First-principles data

Task: estimate the PET-OMAD-S+D3(BJ) (machine-learned potential) result for Cs4TeSe5 [Cm].
Answer: compression modulus 20 GPa

Task: estimate the B3LYP result for ruthenium osmium phosphide (Ru2OsP12) [P1].
Answer: threshold energy for strong absorption (10 per micrometer) 2.961 eV, spectral reflectance at 589 nm 34.62 %, n at 589 nm 3.859, imaginary part of the refractive index at 589 nm 0.000, n at 193 nm 2.893 and imaginary part of the refractive index at 193 nm 3.094

Task: estimate the DFT-PBEsol result for the (101) facet of intermetallic Au4Cu [I4/mmm] (11.3 Å thick film).
Answer: surface energy 1.34 J m-2
Measurements on Cu0.2Au0.8 (alloy) find a mean surface energy of 1.14 J/m² (1123 K).

Task: estimate the DFT-r2SCAN result for intermetallic Au2Cu2Sn3Bi [P3m1].
Answer: length of lattice vector a 4.324 Å, cell parameter along the c axis 10.61 Å, crystallographic density Dx 10.50 g cm⁻³, ⟨dNN⟩ 2.690 Å and separation of the closest pair of atoms 2.598 Å

Task: estimate the DFT-PBEsol result for a tantalum atom occupying a titanium lattice site in titanium tungsten platinum silicide (TiWPt2Si4) [P4/mmm] (1 out of 4).
Answer: DOS near EF (about ±0.4 eV) 0.487 states/eV per atom

Task: estimate the DFT (LDA) result for the (010) surface of RbCl2F [Cm] (9.2 Å film).
Answer: ionization energy 6.25 eV

Task: estimate the HISS result for an antimony atom occupying a bismuth lattice site (site 2 of 2) in strontium bismuth zirconium oxide (SrBi2ZrO6) [R3] (1 out of 8).
Answer: calculated maximum bandgap in the neighbourhood of the Fermi energy 4.633 eV and calculated occupied-unoccupied gap 4.633 eV

Task: estimate the DFT-PBEsol result for the (100) facet of HgZnSeTe [Pmn21] (8.5 Å thick film).
Answer: surface energy 0.21 J m-2

Task: estimate the DFT-r2SCAN result for the (001) facet of intermetallic Cu2In [Cmcm] (10.7 Å thick film).
Answer: surface energy 1.00 J m-2

Q: What does optB86b-vdW give for an iodine atom occupying a sulfur lattice site (site 1 of 2) in a sheet of Pt3TeS4Se (1 out of 16) (remark: doubtful: it includes the strain energy of another functional's geometry)?
A: The substitutional energy is 0.55 eV.

Task: estimate the r2SCANh result for Na2Ba2UO2S4 [P-1].
Answer: calculated maximum bandgap in the neighbourhood of the Fermi energy 2.275 eV and calculated occupied-unoccupied gap 2.275 eV

Q: What does DFT-r2SCAN give for a neutral silicon monovacancy (next to 4 Ge) in Si6CGe5 [C222] (periodic cell with 24 atoms)?
A: The calculated occupied-unoccupied gap is 0.000 eV.